DFT results

At the SevenNet-l3i5 (machine-learned potential) level, ZnMn₂Te₄ [No. 227] ((110) plane strained biaxially by +1.6%, remaining dimensions unchanged) shows an energy relative to the unstrained cell of 5.231 meV/atom and a mean in-plane stress, positive in tension of 1.815 GPa.